Computed values

formula, system, method, remark, r(Ta-H) [Å], lower end of the Ta–Ta bond-length range [Å], upper end of the Ta–Ta bond-length range [Å]
pristine Ta(110), "surface Ta atom (bonded to H and 10 Ta; level with the adsorbate-free surface's top heavy atom; one of 3 alike) beside reacted GeH4 (split into GeH (on Ta) and 3 × H (on Ta)), surface coverage 0.81 nm⁻²", r²SCAN+rVV10, other products may be lower, 2.01, 2.77, 3.32